{"compound": "methylated amorphous SiO₂ with 2.8 Si-CH₃/nm² and 1.4 OH/nm² (model of SiOCH)", "system": "reaction O-H* + Hf(NO3)4 → O-Hf(NO3)3* + HNO3, in-plane cell area 1.45 nm², pressure of the gas 10 Pa", "method": "transition-state theory on r2SCAN+rVV10", "remark": "this method missed its lab check on sticking probabilities; one patch of a glass that a learned potential made; other bonds change too; the product isn't quite the equation's; the saddle covers only an earlier part of the step; the slab may have a lower form", "log10 of the net rate per site in s⁻¹ at 150 °C, ignoring competing reactions": 3.6, "log10 of the net rate per site in s⁻¹ at 250 °C, ignoring competing reactions": 2.5, "log10 of the net rate per site in s⁻¹ at 350 °C, ignoring competing reactions": 1.7, "log10 of the net rate per site in s⁻¹ at 450 °C, ignoring competing reactions": 1.1}